First-principles data

ordered Ta0.5Nb0.5Pd3 (P-6m2), +2% biaxial strain in the (11-20) plane, other dimensions held
functional: DFT (PBEsol)
near-Fermi-level density of states (DOS, window half-width ≈ 0.2 eV): 0.526 states/eV per atom
energy relative to the unstrained structure: 18.65 meV/atom
average in-plane stress (tensile positive): 9.468 GPa

2H-MoTe2 (P63/mmc), +3% shear strain between [11-20] and [0001]
functional: LAK
computed bandgap energy: 0.9 eV
experimental value: unstrained MoTe2 (2H, P63/mmc): band gap = 1.0 eV

Be4CdSnS6 (P2/m)
functional: PET-OMat-S (machine-learned potential)
remark: doubtful: it relaxed to a cell whose proportions differ from the given one's by over 8%
lowest optical-branch frequency at the BZ center (negative for an imaginary mode): -239.5 cm⁻¹

ordered In0.8Ga0.2N (I-4), +2.4% biaxial strain in the (001) plane, other dimensions held
functional: r²SCAN+D4
energy relative to the unstrained structure: 16.21 meV/atom
average in-plane stress (tensile positive): 7.045 GPa

AlGaS2 (Cm), on the lattice of AlGaSe2
functional: mBJ
computed bandgap energy: 2.6 eV

C10Br8N2 (P2_1/c)
functional: r²SCAN+D3(BJ)
ρ_calc: 3.146 g/cm^3
average nearest-neighbor distance: 1.583 Å
length of lattice vector a: 6.068 Å
b-axis length: 10.69 Å
c lattice constant: 12.84 Å
conventional-cell β: 92.88 °

C6H6O7 (P2_12_12_1)
functional: TASK
direction-averaged hole mass m_h (harmonic mean): 7.711 mₑ

BiIn2GaTe6 (Cm)
functional: r²SCAN+D3(BJ)
computed bandgap energy: 0.7 eV

SnBrI (Pnma), on the lattice of SnClI
functional: rVV10
average nearest-neighbor distance: 2.999 Å
average distance from the Br site to its 3 nearest neighbors: 3.037 Å

VCo3 (P6_3/mmc), -2% biaxial strain in the (10-10) plane
functional: HISS
computed bandgap energy: 0.0 eV

SrPbCl6 (R-3m), on the lattice of SrPtCl6
functional: DFT (PBEsol)
m_e*: 0.18 mₑ

VNbCN (C2/m), at 6 GPa
functional: DFT (r2SCAN)
length of lattice vector a: 10.10 Å
b-axis length: 3.030 Å
c lattice constant: 5.249 Å
ρ_calc: 7.140 g/cm^3
average nearest-neighbor distance: 2.061 Å
minimum first-shell distance around Nb: 2.089 Å

MgAu2Ga (Fm-3m), +2.4% biaxial strain in the (001) plane
functional: hybrid DFT (HSE06)
computed bandgap energy: 0.0 eV

TiAuIn2 (P4/mmm)
functional: DFT (r2SCAN)
atomic volume: 19 Å³ per atom

Mg2Cd3S4Se (Imm2)
functional: DFT (PBEsol)
computed bandgap energy: 1.6 eV

ScAgHfS4 (Imma), -2% uniaxial strain along [010]
functional: DFT (r2SCAN)
energy relative to the unstrained structure: 1.871 meV/atom
uniaxial normal stress (compression negative): -1.339 GPa